DFT results

At the HSE06 on r²SCAN geometries level, an O atom (bonded to 1 In and 2 Ga; 3.34 Å from the defect) at an O vacancy holding one H (charge -1; as H on metal; the missing O was bonded to 2 In and 2 Ga; nearest metals Ga at 2.0 Å, In at 2.1 Å, In at 2.2 Å, Ga at 2.2 Å and In at 3.5 Å) in amorphous 3:2:1 indium-gallium-zinc oxide (remark: such values missed their lab check; a learned potential made the glass; metals trap two of the electrons, and in HSE06 such forms are almost never as stable as charge +1) shows a ¹⁷O quadrupolar coupling constant C_Q of 3.50 MHz.
According to DFT-r2SCAN, an O atom (bonded to 1 In and 2 Ga at 1.81 to 2.14 Å) in amorphous InGaZnO4 of low density (4.75 g/cm³) (defect-free, quenched sample 3) (remark: such values missed their lab check; a learned potential made the glass) has a ¹⁷O quadrupolar coupling constant C_Q of 5.29 MHz and an electric-field-gradient (EFG) asymmetry η of 0.52.
At the LAK on r²SCAN geometries level, an O atom (bonded to 4 Zn at 1.89 to 2.28 Å) in amorphous In-Zn-O with In:Zn = 1:5 (no defects, quench #2) (remark: such values missed their lab check; a learned potential made the glass) shows a ¹⁷O quadrupolar coupling constant C_Q of -2.60 MHz.
According to LAK on r²SCAN geometries, an O atom (neighbours Ga at 1.87 Å (which has 5 O), In at 2.06 Å (5 O), In at 2.12 Å (5 O); 2.68 Å from the defect) at an O vacancy holding two H (charge 0; as two H on metals; the missing O was bonded to 3 In and 1 Zn; nearest metals In at 1.9 Å, In at 2.5 Å, In at 2.5 Å, Zn at 2.6 Å and In at 3.6 Å) in amorphous 5:1:3 indium-gallium-zinc oxide (remark: such values missed their lab check; a learned potential made the glass) has a ¹⁷O quadrupolar coupling constant C_Q of -4.51 MHz and an electric-field-gradient (EFG) asymmetry η of 0.69.
According to LAK on r²SCAN geometries, an O atom (bonded to 1 In and 2 Ga at 1.86 to 2.20 Å) in amorphous In-Ga-O with In:Ga = 1:1 (no defects, quench #4) (remark: such values missed their lab check; a learned potential made the glass) has a ¹⁷O quadrupolar coupling constant C_Q of 5.46 MHz.
According to HSE06 on r²SCAN geometries, an O atom (bonded to 3 Ga at 1.84 to 1.91 Å) in amorphous In-Ga-Zn oxide (In:Ga:Zn = 1:3:2) (defect-free, quenched sample 2) (remark: such values missed their lab check; a learned potential made the glass) has a ¹⁷O quadrupolar coupling constant C_Q of 5.44 MHz.
According to DFT-r2SCAN, an O atom (bonded to 3 Ga; 3.43 Å from the defect) at interstitial H (charge -1; as a hydroxyl; nearest metals Zn at 2.5 Å, Ga at 2.5 Å, In at 2.6 Å, Zn at 2.6 Å and Zn at 2.9 Å) in amorphous In-Ga-Zn oxide (In:Ga:Zn = 1:3:6) (remark: such values missed their lab check; a learned potential made the glass; metals trap two of the electrons, and in HSE06 such forms are almost never as stable as charge +1; includes a lasting rearrangement of the glass) has a ¹⁷O quadrupolar coupling constant C_Q of 5.62 MHz and an electric-field-gradient (EFG) asymmetry η of 0.61.
At the LAK on r²SCAN geometries level, an O atom (bonded to 2 In and 2 Zn; 2.69 Å from the defect) at an O vacancy holding one H (charge +1; as H on metal; the missing O was bonded to 2 In and 1 Zn; nearest metals In at 1.8 Å, Zn at 1.9 Å, In at 2.1 Å, In at 3.3 Å and Zn at 3.4 Å) in amorphous 3:1:1 indium-gallium-zinc oxide (remark: such values missed their lab check; a learned potential made the glass; includes a lasting rearrangement of the glass) shows a ¹⁷O quadrupolar coupling constant C_Q of -2.14 MHz.
At the DFT-r2SCAN level, an O atom (bonded to 1 In, 1 Ga and 1 Zn; 2.83 Å from the defect) at an O vacancy holding one H (charge -1; as H on metal; the missing O was bonded to 2 In, 1 Ga and 1 Zn; nearest metals Zn at 1.9 Å, In at 2.0 Å, In at 2.5 Å, Ga at 2.6 Å and Zn at 3.2 Å) in amorphous 2:1:2 indium-gallium-zinc oxide (remark: such values missed their lab check; a learned potential made the glass; metals trap two of the electrons, and in HSE06 such forms are almost never as stable as charge +1) shows a ¹⁷O quadrupolar coupling constant C_Q of 4.79 MHz and an electric-field-gradient (EFG) asymmetry η of 0.49.
At the LAK on r²SCAN geometries level, an O atom (bonded to 2 In and 2 Zn; 3.28 Å from the defect) at interstitial H (charge +1; as a hydroxyl; nearest metals In at 2.6 Å, In at 2.8 Å, Ga at 2.8 Å, In at 2.9 Å and Ga at 3.1 Å) in amorphous 2:1:1 indium-gallium-zinc oxide (remark: such values missed their lab check; a learned potential made the glass) shows a ¹⁷O quadrupolar coupling constant C_Q of -2.16 MHz.
According to r²SCAN with semicore states, an O atom (bonded to 3 In and 1 Ga at 1.97 to 2.37 Å) in amorphous 2:2:1 indium-gallium-zinc oxide (no defects, quench #8) (remark: such values missed their lab check; a learned potential made the glass) has a ¹⁷O quadrupolar coupling constant C_Q of -1.19 MHz.
At the DFT-r2SCAN level, an O atom (bonded to 5 In; 2.93 Å from the defect) at interstitial H (charge -1; as a hydroxyl; nearest metals In at 2.6 Å, In at 2.7 Å, In at 2.8 Å, In at 2.9 Å and In at 2.9 Å) in amorphous In-Zn-O with In:Zn = 5:1 (remark: such values missed their lab check; a learned potential made the glass; it may ionize in a larger cell; metals trap two of the electrons, and in HSE06 such forms are almost never as stable as charge +1; includes a lasting rearrangement of the glass) shows a ¹⁷O quadrupolar coupling constant C_Q of -1.82 MHz and an electric-field-gradient (EFG) asymmetry η of 0.36.